Calculated properties

We ran RPBE//r²SCAN+rVV10 on the removal of one surface atom as SiF2(g) on F/Si(100), coverage 5.1 F nm⁻², adsorbed on the clean p(2×2) buckled-dimer reconstruction (1.18 nm^2 surface supercell) (remark: not checked against measurements; an upper bound) and found that its removal energy (at the easiest site found, with any ligands taken from the surface) is 3.66 eV.
When (La, Ga) co-substituted perovskite CaTiO3 (4 La on Ca sites and 4 Ga on Ti sites per 8 formula units) (single SQS, zero stress, space group P1) is calculated with r²SCAN+rVV10 (remark: not checked against measurements), the share of O in the valence band edge is 0.93, the share of Ti in the conduction band edge is 0.86 and the share of O in the conduction band edge is 0.10.
When w-AlN:In with In at 25% of cation sites (0 GPa, Al36In12N48 quasirandom supercell, single configuration) is calculated with r²SCAN+rVV10, the mean Bader charge of Al is 2.50 e, the mean Bader charge of In is 1.55 e and the mean Bader charge of N is -2.26 e.
When the reaction Al(CH3CH(CH2)CH3)3* → Al(CH3CH(CH2)CH3)2* + CH3CH(CH2)CH3* on Al-terminated θ-CuAl2(001) precovered with 1.1 acac per nm² (1.83 nm² cell, acac: acetylacetonate) is calculated with harmonic transition-state theory on RPBE//rev-vdW-DF2 (remark: the surface itself rearranges; the barrier may be too high, as the path starts above the reactants' lowest state; the layer rearranges into a higher form than its reference, and a lower one may exist; may be too fast, as any rise to the separated fragments isn't counted; the reactant is unbound in this method, so this means little), the log10 of the forward rate constant in s⁻¹ (200 °C) is 8.4, the log10 of the forward rate constant in s⁻¹ (300 °C) is 9.1 and the log10 of the forward rate constant in s⁻¹ (400 °C) is 9.6.
When antipolar orthorhombic (Pbca) HfO2 with Ca on 3.12% of the cation sites and compensating vacancies on 1.56% of the O sites (clamped to the polar phase's (001) plane at +3% biaxial strain, in its own lowest orientation, one quasi-random Hf31CaO63 cell) is calculated with r²SCAN+rVV10, the volume per cation site is 34.07 Å³ and the mean in-plane stress (positive if tensile) is 10.2 GPa.
We ran harmonic transition-state theory on r²SCAN+rVV10//rev-vdW-DF2 on CH2C* dissociation to CH2* and C* over Si-terminated tetragonal WSi2 (112) (remark: the same calculation in rev-vdW-DF2 missed its lab check on barriers; the surface itself rearranges; the saddle has no imaginary mode on a rigid slab; the saddle is mainly another motion than the bond's breaking) and found that its log10 of the forward rate constant in s⁻¹ (200 °C) is 0.7, its log10 of the forward rate constant in s⁻¹ (300 °C) is 2.8, its log10 of the forward rate constant in s⁻¹ (400 °C) is 4.4 and its log10 of the backward rate constant in s⁻¹ (300 °C, per site at unit coverages) is 7.6.
We ran ωB97M-V//ωB97X-D3(BJ) on the gas-phase dissociation Si(nPr)Cl → SiCl + nPr (remark: not checked against measurements) and found that its bond dissociation energy at 0 K is 3.03 eV.
We ran transition-state theory on RPBE with r²SCAN+rVV10's prefactor on an isolated Cu adatom at an Ta-alloyed A-type step edge on Cu(111) (Ta in alternate edge sites) (remark: the same calculation in r2SCAN+rVV10 missed its lab check on barriers; the added element's arrangement is assumed; the prefactor is assumed, and may be tenfold off) and found that its rate per path of descending the step by exchange (25 °C) is 1.3e+10 s⁻¹ and its rate per path of descending the step by exchange (100 °C) is 3.6e+10 s⁻¹.
We ran PBEsol on HSE06 geometries on a vacancy of O in monoclinic HfO2 [P21/c] (charge +1, spin 1/2, on the O site with 3 Hf at a mean 2.08 Å, about C1 symmetry, nucleus: Hf with 6 O at 2.03 to 2.17 Å, 4.1 Å from the atom with the most spin) and found that its net spin on the atom (in its Voronoi cell) is 0.180 electrons.
When Ge [Fd-3m] (in tension along [111], other stresses relaxed) is calculated with DFT (r2SCAN), the stiffness of the softest long-wavelength acoustic wave (at 15% tensile strain) is 18.8 GPa.
When Al on B's site in zinc-blende BP [F-43m] (neutral, 1e20 defects/cm³) is calculated with PBEsol (partly with r²SCAN force constants) + T-matrix and Boltzmann transport (remark: the same calculation in r2SCAN missed its lab check), the mean phonon-defect scattering rate from the force-constant change alone (1.5 THz) is 0.049 ns⁻¹, the mean phonon-defect scattering rate from the force-constant change alone (2 THz) is 0.16 ns⁻¹, the mean phonon-defect scattering rate from the force-constant change alone (3 THz) is 0.91 ns⁻¹, the mean phonon-defect scattering rate from the force-constant change alone (4 THz) is 3.6 ns⁻¹, the mean phonon-defect scattering rate from the force-constant change alone (6 THz) is 100 ns⁻¹ and the mean phonon-defect scattering rate from the force-constant change alone (8 THz) is 130 ns⁻¹.
We ran DFT (r2SCAN) on hcp Ru (11-21)[1-100] symmetric tilt grain boundary containing Ni (on a Ru site at a distance of 3.2 Å from the grain boundary plane, 1 solute atom per 0.84 nm² of boundary) (remark: this method missed its lab check) and found that its segregation energy from a substitutional site in bulk Ru (negative if bound) is -0.11 eV.
When Mo(cyclo[CCHCHCHCH]) adsorbed on Si-terminated Mo3Si(110) is calculated with rev-vdW-DF2, the net Bader charge on the adsorbate is -0.44 e, the work function change on adsorption (one adsorbate per 1.35 nm²) is -0.42 eV and the highest harmonic wavenumber of the adsorbate is 3151 cm-1.
When gaseous SiFClI2 (name: chlorofluorodiiodosilane) is calculated with binary-encounter-Bethe (BEB) theory on Hartree-Fock orbitals with an ωB97M-V threshold (remark: not checked against measurements), the total electron-impact ionization cross section at 70 eV is 15.6 Å², the total electron-impact ionization cross section at 100 eV is 14.7 Å², the total electron-impact ionization cross section at 200 eV is 11.2 Å², the total electron-impact ionization cross section at 500 eV is 6.38 Å² and the total electron-impact ionization cross section at 1000 eV is 3.82 Å².
When the transition state of the gas-phase ligand metathesis of Co(CH2CHCH2)(CO)3 with SiH2Cl2 yielding CoCl(CO)3 and SiH2ClCH2CHCH2 (singlet reaction channel) is calculated with ωB97X-D3(BJ), the Si-C distance (forming bond) is 1.91 Å and the Si-C Mayer bond order (forming bond) is 0.97.
When a bilayer of H-MoSTe (Te-Mo-S from the bottom) on WSe2 with its upper layer shifted 5/6 of the cell's long diagonal from AbA AbA stacking (sites lettered from the bottom, anions in capitals, strained to a common lattice, AbA BcB is at 1/3) is calculated with r²SCAN+rVV10 (remark: not checked against measurements), the energy relative to AbA BcB stacking is 36.88 meV per unit cell, the interlayer spacing between the facing atomic planes is 3.815 Å and the electrostatic potential step (vacuum above minus below) is -1456.4 mV.
We ran DFT (PBEsol) on atomic site-swapping disorder in cubic AlSc [Pm-3m, No. 221] (chemical long-range order 0.75 on a scale from 0 for random to 1 for ordered) and found that its typical distance from Al to the nearest Al is 2.83 Å, its typical distance from Al to the nearest Sc is 2.86 Å and its typical distance from Sc to the nearest Sc is 3.06 Å.
We ran HSE06 ΔSCF on r²SCAN geometries on an O atom (neighbours Zn at 1.94 Å (which has 4 O), Zn at 2.02 Å (5 O), Zn at 2.03 Å (4 O), Zn at 2.07 Å (4 O)) in amorphous In-Zn-O with In:Zn = 1:3 (defect-free, melt-quenched sample 2) (remark: not checked against measurements; a learned potential made the glass) and found that its core-level O 1s binding-energy shift (relative to its element's mean in the defect-free film) is 0.37 eV.
When perovskite-phase SrTiO3 with Hf occupying 1 of the Ti sites in 8 formula units (stress-free, space group R3, pseudocubic axes a ≤ b ≤ c, single domain at 0 K and fixed strain) is calculated with DFT (PBEsol) (remark: the same calculation in r2SCAN+rVV10 missed its lab check; seems to include a switch that may be irreversible; the cell is polar, so this may be a frozen ferroelectric's response; omits the quantum motion that keeps real SrTiO3 non-polar), the permittivity between fields of ±1 MV/cm (along c) is 241, the polarization induced by 1 MV/cm (along c, in the stiffer sense) is 6.23 μC/cm², the energy density stored at 1 MV/cm (along c, in the stiffer sense) is 2.87 J/cm³, the polarization induced by 1 MV/cm (along c, in the softer sense) is 36.22 μC/cm² and the energy density stored at 1 MV/cm (along c, in the softer sense) is 3.20 J/cm³.
When dissociation of adsorbed CH2N(CH)CHC into adsorbed CH2N(C)CHC and an adsorbed H atom on Ni-terminated δ-Ni2Si(100) (axes b < a < c) is calculated with optB88-vdW//rev-vdW-DF2 (remark: not checked against measurements), the reaction energy (each species adsorbed separately) is 0.46 eV.
When the gas-phase dissociative ionization e⁻ + Al(O)Me → AlO + CH3⁺ + 2 e⁻ is calculated with r²SCAN-D4//ωB97X-D3(BJ) (remark: not checked against measurements), the thermochemical threshold energy at 0 K is 13.01 eV.
We ran DFT (PBEsol) on the band of the Si-O stretch of OH bonded to Si (mixed with the motion of the slab's own bonds; one mode per cell) at the reacting site after the step O-Hf(C5H5)(NMe2)2* → O-HfH(C5H5)(NMe2)* + MeN=CH2 (earlier: HfCp(NMe2)3 binds at O-H and loses NMe2 as HNMe2) on hydroxylated α-cristobalite SiO2(101) (single silanols, 4.9 OH/nm²) (supercell cross-section 1.6 nm²) (remark: not checked against measurements; the product may have lower forms) and found that its infrared intensity (per cell, field normal to the surface) is 46 km/mol.
We ran r²SCAN+rVV10 on a neutral C atom on Si's site in clean Si(001)-2×1, strained by +1.5% in its plane (slab area 2.44 nm² per cell) and found that its Hirshfeld charge of the C atom (in the top atomic layer) is -0.31 e, its Hirshfeld charge of the C atom (in the second atomic layer) is -0.27 e, its Hirshfeld charge of the C atom (in the third atomic layer (between the dimer rows)) is -0.25 e, its Hirshfeld charge of the C atom (in the third atomic layer (under a dimer row)) is -0.27 e, its Hirshfeld charge of the C atom (in the fourth atomic layer (between the dimer rows)) is -0.25 e and its Hirshfeld charge of the C atom (in the fourth atomic layer (under a dimer row)) is -0.27 e.
We ran LAK on r²SCAN geometries on a Zn atom (bonded to 4 O; 3.83 Å from the defect) at an O vacancy holding one H (charge -1; as H on metal; the missing O was bonded to 2 In and 2 Zn; nearest metals Zn at 1.8 Å, Zn at 1.9 Å, In at 2.1 Å, In at 2.5 Å and Zn at 3.6 Å) in amorphous In-Ga-Zn-O (In:Ga:Zn = 4:2:3) (remark: such values missed their lab check; a learned potential made the glass; it may ionize in a larger cell; metals trap two of the electrons, and in HSE06 such forms are almost never as stable as charge +1) and found that its quadrupole coupling C_Q of ⁶⁷Zn is 35.1 MHz.